Calculations on WC on 2.3 nm HfO2 and 0.5 nm SiO2, cap plane with 1 Al, oxygen plane with 3 N with PBE yield a separation work of 6.97 J/m^2.
Calculations on the Sc3Si5/Si interface at a doping concentration of 3 × 10²⁰ cm⁻³ with PBEsol yield a separation work of 2.73 J/m^2.
With PBEsol, we obtain for TiN/2.1 nm HfO2/0.5 nm SiO2 (O-plane vacancies: 3, contact-plane vacancies: 4, 2nd plane: 1 C + 1 O) a separation work of 8.88 J/m^2.
With PBE, we obtain for TiC/HfO2 (1.8 nm)/SiO2 (0.7 nm) with 3 N in the oxygen plane and 4 Al in the contact plane a separation work of 5.86 J/m^2.
Calculations on a Σ5(210) boundary in gold decorated with calcium and yttrium with our DFT code (PBE) yield a separation work of 1.65 J/m^2, a grain-boundary segregation energy E_seg of -0.613 eV per solute and a GB expansion δz of 1.70 Å.
Calculations on the BO2-terminated Ir/BaZrO3 interface at −1% strain with an interlayer of Ru and with Ca and Ge in the interfacial region of the oxide with PBEsol yield a separation work of 3.80 J/m^2.
Calculations on CoSi2-contacted silicon with a type-B interface and 1/3 Al occupancy of plane 1 at a doping level of 2.4×10²⁰/cm³ with PBEsol yield a separation work of 3.10 J/m^2 and a depth of EF in the slab's own bands of 0.00 eV.
With VASP (PBEsol), we obtain for Ru (10-12) twin with Ge and Si a separation work of 5.45 J/m^2, a GB embrittlement potency of 0.915 eV per solute and a GB expansion δz of 0.743 Å.
Calculations on Ca3Si5 on Si, 1/3 P in plane 2, doped to 2.5 × 10²⁰ cm⁻³ with PBEsol yield a separation work of 2.52 J/m^2.
With PBEsol, we obtain for Al on 2-plane AlP on Si(110) a separation work of 2.02 J/m^2 and a slope parameter S of 0.072.
Calculations on Ir on Si(110) with PBEsol yield a separation work of 6.64 J/m^2 and a slope parameter S of 0.10.
With PBE, we obtain for MoC deposited on a bilayer of 2.5-nm-thick HfO2 atop 0.7-nm-thick SiO2, with 2 Al incorporated in the capping plane a separation work of 5.21 J/m^2.
With VASP (PBEsol), we obtain for Cu Σ5(210) with B and Y a separation work of 3.13 J/m^2, a grain-boundary segregation energy E_seg of -1.73 eV per solute and a GB expansion δz of 1.10 Å.
Calculations on a Σ5(310) Ni boundary containing B solute with our DFT code (PBE) yield a separation work of 4.10 J/m^2, a grain-boundary segregation energy E_seg of -1.41 eV per solute, a GB embrittlement potency of -0.682 eV per solute and a segregation energy for the most loosely bound solute of -1.41 eV.
With PBE, we obtain for the Ta Σ5(310) CSL boundary with two atoms of boron a separation work of 5.08 J/m^2, a grain-boundary segregation energy E_seg of -2.71 eV per solute, a GB embrittlement potency of -1.74 eV per solute and a segregation energy for the most loosely bound solute of -2.74 eV.
Calculations on HfN on 2.6 nm HfO2 and 0.5 nm SiO2, oxygen plane with 1 C and 2 N, contact plane with 3 Ga, second plane with 3 C and 1 vacant with PBEsol rigid separation yield a separation work of 6.35 J/m^2.
With PBE, we obtain for ZrN-gated HfO2/SiO2 (t_HfO2 = 2.3 nm, t_SiO2 = 0.7 nm, Al ×2 and Zr ×1 in cap plane, VO ×3 in O plane, vacancy ×4 in contact plane, O ×2 in 2nd plane) a separation work of 6.01 J/m^2.
Calculations on NbN/HfO2 (2.5 nm)/SiO2 (0.4 nm) with 3 N in the oxygen plane and 4 Pt in the contact plane with PBE yield a separation work of 2.70 J/m^2.
Calculations on NiSi2-contacted silicon with the Cu-first A-type interface at a doping level of 3×10²⁰/cm³ with PBEsol yield a separation work of 1.74 J/m^2.
Calculations on a Σ5(210) boundary in copper decorated with carbon and zirconium with our DFT code (PBE) yield a separation work of 2.64 J/m^2, a grain-boundary segregation energy E_seg of -1.55 eV per solute and a GB expansion δz of 1.07 Å.
Calculations on a Σ5(310) Au boundary containing Y solute with our DFT code (PBE) yield a separation work of 1.76 J/m^2, a grain-boundary segregation energy E_seg of -1.05 eV per solute, a segregation energy for the most loosely bound solute of -1.05 eV and a GB expansion δz of 1.15 Å.
With PBE, we obtain for La3Si5/Si (3/3 Sn in plane 1, doping 3 × 10²⁰ cm⁻³) a separation work of 2.41 J/m^2.
With our DFT code (LDA), we obtain for Zr3Si5 on Si, 1/3 Ga in plane 1, doped to 3 × 10²⁰ cm⁻³ a separation work of 2.82 J/m^2, a depth of EF in the slab's own bands of 0.0038 eV, a log10 of the n-type contact resistance-area product of -9.40 Ω cm² and a log10 of the p-type specific contact resistivity of -8.57 Ω cm².
Calculations on a Σ5(210) Ir boundary containing Zr solute with PBE yield a separation work of 4.74 J/m^2, a grain-boundary segregation energy E_seg of -1.27 eV per solute, a GB embrittlement potency of -0.217 eV per solute and a segregation energy for the most loosely bound solute of -1.27 eV.